DFT results

| Formula | Space group | Method | Result |
|---|---|---|---|
| Rb2IrAgH6 | P-3m1 | r²SCAN + spin-orbit coupling | valence-band spin-splitting energy 0.00 meV; linear-in-k valence-band spin-splitting parameter 0.00 eV Å; magnitude of the conduction-band spin splitting 0.00 meV; k-linear conduction-band spin-splitting coefficient 0.00 eV Å |
| orthorhombic copper diselenite (CuSe2O5) | Pbcn, No. 60 | HSE06 | theoretical band gap 3.0 eV |